First-principles data

1. fcc Al(111) with a single Cl adatom per supercell, 111 Å² surface cell: r2SCAN meta-GGA mean Al-Cl bond length between added atoms and substrate 2.18 angstrom